Compound	Method	Dipole moment μ [D]	E(HOMO) [eV]	Calculated frontier orbital energy gap [eV]	E$_{ZPVE}$ [kJ/mol]	Standard molar entropy at 298 K [J/(mol K)]	Harmonic wavenumber of the strongest infrared band [cm-1]
gaseous [InBr3]2	PBE0-D3(BJ)	0.01	-8.73	5.67	13.5	557	292